First-principles data

| Formula | Symmetry | Case | Method | Surface energy [J m⁻²] |
|---|---|---|---|---|
| BaSrSb3 (barium strontium antimonide) | Pnna, orthorhombic | (210)-oriented surface | r²SCAN+rVV10 | 0.5 |